According to r2SCAN+rVV10, RaPdH2 in P4/mbm has an enthalpy of formation of -0.52 eV atom⁻¹.

According to optB86b-vdW, SnICl in Pnma has an enthalpy of formation of -0.88 eV atom⁻¹.

At the DFT-PBE level, Ta2CoSi2 in Immm shows an enthalpy of formation of -0.64 eV atom⁻¹.

At the DFT-r2SCAN level, BiTaO4 in I41/a shows an enthalpy of formation of -2.36 eV atom⁻¹.

According to r2SCAN+D4, HgNbO3 in P-31m has an enthalpy of formation of -2.11 eV atom⁻¹.

At the r2SCAN+rVV10 level, ZnIr2S4 in Fd-3m shows an enthalpy of formation of -0.63 eV atom⁻¹.

At the r2SCAN+rVV10 level, TlPbBi in P6_3mc shows an enthalpy of formation of 0.06 eV atom⁻¹.

According to DFT-r2SCAN, HgIn2Ga in R-3m has an enthalpy of formation of 0.03 eV atom⁻¹.

According to DFT-r2SCAN, K2ZnOS in Fmmm has an enthalpy of formation of -1.28 eV atom⁻¹.

According to DFT-PBE, TlGeCl3 in R-3 has an enthalpy of formation of -0.96 eV atom⁻¹.

According to DFT-r2SCAN, elpasolite-type (NH4)2NaAlF6 has an enthalpy of formation of -1.84 eV atom⁻¹.

According to DFT-HSE06, Li5AgAs2 in P-6m2 has an enthalpy of formation of -0.68 eV atom⁻¹.

According to DFT-r2SCAN, Li2HgO2 in I4/mmm has an enthalpy of formation of -1.36 eV atom⁻¹.

According to r2SCAN+rVV10, Pb3GeS4 in P2_13 has an enthalpy of formation of -0.57 eV atom⁻¹.

According to DFT-r2SCAN, Pb2TiSnO6 in I4mm has an enthalpy of formation of -2.04 eV atom⁻¹.

According to DFT-r2SCAN, Cs3GeI3Br2 in Amm2 has an enthalpy of formation of -1.43 eV atom⁻¹.